Computed values

Σ37 (610)[001] symmetric tilt grain boundary in fcc Ir / r²SCAN / minimum Ir–Ir separation: 2.35 angstrom